{"compound": "Sm2ScV3O12", "space_group": "#141", "method": "r2SCAN, of the electrons alone, at long wavelengths", "real part of the refractive index": 2.037, "birefringence Δn": 0.226}
{"compound": "SrCdGe2O6", "space_group": "R3", "method": "DD-r2SCANH with spin-orbit coupling", "theoretical energy gap [eV]": 4.97}
{"compound": "SrHf2Se4", "space_group": "#10", "method": "r2SCAN+rVV10, for the best-conducting or the mean polarisation", "E_pl of the lowest plasmon mode (best-conducting or average polarization) [eV]": 1.71}
{"compound": "Ra2SiO4", "space_group": "Pnma", "method": "r²SCAN", "V/N [Å³/atom]": 17.2}
{"compound": "BaGe6", "space_group": "#63", "method": "r²SCAN", "bandwidth of hyperbolic dispersion [eV]": 0.57, "C*": 4, "CIELAB L*": 78, "colour coordinate a*": -1, "b* (yellowness/blueness)": -4, "minimum plasma energy over polarizations [eV]": 1.74}
{"compound": "RaNi2Ge", "space_group": "#194", "method": "r²SCAN", "ρ_calc [g/cm^3]": 8.07, "formation energy with respect to competing phases [meV/atom]": 59, "cohesion energy [eV/atom]": 3.94, "DOS at E_F [per eV per atom]": 0.79}
{"compound": "La2CoGaO6", "space_group": "R-3", "system": "no spin", "method": "r2SCAN+U", "theoretical E_g (direct) [eV]": 2.42}
{"compound": "Sr4Se3S", "space_group": "#166", "method": "at 0 K, the Pockels tensor", "maximum clamped Pockels coefficient r^S [pm/V]": 0.00, "highest ratio of constant-strain n³r to relative permittivity along the field [pm/V]": 0.00, "maximum clamped electro-optic figure of merit n³r [pm/V]": 0.0}
{"compound": "ScAuAl", "space_group": "Pnma", "method": "r²SCAN", "magnetic moment [μ_B/atom]": 0.00}
{"compound": "Zr2BN", "space_group": "Cmcm", "method": "r2SCAN+rVV10, fully quasi-harmonic", "fully quasi-harmonic mean linear thermal expansivity at T = 300 K computed with r2SCAN [ppm/°C]": 5.7}
{"compound": "RaSn3", "space_group": "#194", "method": "r²SCAN", "magnetic moment [μ_B/atom]": 0.00}
{"compound": "ZrOTe", "space_group": "#129", "method": "r2SCAN with independent particles and r2SCAN's gap, where absorption reaches 1 per μm", "remark": "by direct transitions alone, 0.49 eV above the indirect gap", "E(α = 1 μm⁻¹) [eV]": 1.39}
{"compound": "PdThN", "space_group": "P4/nmm", "method": "r2SCAN+rVV10", "E_form [eV/atom]": -1.33}
{"compound": "Cd(NH3)2Br2", "space_group": "#12", "method": "r2SCAN+D4", "magnetic moment [μ_B/atom]": 0.00}
{"compound": "Rb2SnO3", "space_group": "#63", "method": "HSE06", "theoretical E_g (direct) [eV]": 4.01}
{"compound": "TiSnO4", "space_group": "#18", "method": "r²SCAN", "ρ_calc [g/cm^3]": 5.78, "cohesion energy [eV/atom]": 5.77}
{"compound": "SrNiP", "space_group": "#187", "system": "anion: P", "method": "r²SCAN", "energy change on hydrolysis to give PH3 [eV per H₂O]": -1.26}
{"compound": "NiSi2AsP2", "space_group": "Imm2", "method": "PBEsol", "direction-averaged CLTE (PBEsol, full QHA, T = 300 K) [ppm/°C]": 3.8, "fraction of the positive thermal expansion canceled by negative-Grüneisen modes at 300 K (PBEsol) [%]": 34}
{"compound": "PdPtBe", "space_group": "#123", "method": "PBEsol", "direction-averaged CLTE (PBEsol, full QHA, T = 300 K) [ppm/°C]": 10.5, "fraction of the positive thermal expansion canceled by negative-Grüneisen modes at 300 K (PBEsol) [%]": 0.0}
{"compound": "AgZnScS3", "space_group": "#160", "method": "PBEsol", "V/N [Å³/atom]": 20.5}
{"compound": "MgSiO2(OH)2", "space_group": "#14", "method": "r2SCAN+rVV10", "V/N [Å³/atom]": 7.0}
{"compound": "CaHf2S4", "space_group": "#166", "method": "r2SCAN+rVV10", "majority-minus-minority spin polarisation of the current [%]": 0.0, "r.m.s. velocity on the Fermi surface [10⁵ m/s]": 5.33, "lowest Drude plasma frequency in any crystal direction [eV]": 0.84, "resistivity–MFP product [10⁻¹⁶ Ω m²]": 16.7, "ρλ along the best axis [10⁻¹⁶ Ω m²]": 11.3, "product of bulk resistivity and mean free path along the least favourable axis [10⁻¹⁶ Ω m²]": 386.8}
{"compound": "AgBrCl6", "space_group": "#148", "method": "r2SCAN+rVV10", "E_form [eV/atom]": -0.10}
{"compound": "CdZnV4O12", "space_group": "#2", "method": "r²SCAN", "largest principal effective mass of holes [mₑ]": 4.28, "separation ΔE between the top valence band and the next lower band at the hole band edge [eV]": 0.22, "minimum energy separation to the next conduction band for states near the CBM [eV]": 0.03, "closest approach in energy of the top valence band to the next lower band around the VBM [eV]": 0.14, "splitting between the spin-up and spin-down conduction band minima [eV]": 0.00, "energy separation between the VBM and the opposite-spin valence band edge [eV]": 0.00}